Computed values

formula & system & method & remark & result \\
\hline
γ-Ni$_3$Mo & a < b setting & PBEsol + Boltzmann transport & the same calculation in r2SCAN missed its lab check & phonon-limited electrical resistivity along a at 673 K 107 μΩ·cm; ρ$_b$(673 K), phonon-limited 23.8 μΩ·cm; electrical resistivity due to phonon scattering at 673 K, current along c 147 μΩ·cm; directionally averaged electron-phonon resistivity at 673 K 51.5 μΩ·cm \\
hydroxylated α-quartz SiO$_2$(0001) with 9.7 geminal silanols per nm² & etch step (*O)2Si(OH)2 + HF(g) + H2O(g) → (*O)SiF(OH)2 + *OH + H2O(g) (HF breaking the Si-O back bond, with H2O as the proton's relay), A = 1.44 nm² per surface cell & ωB97M-V//r2SCAN+rVV10 & not checked against measurements; a better way to the gas may need less & energy of the desorbed gaseous product relative to its adsorbed state 0.57 eV \\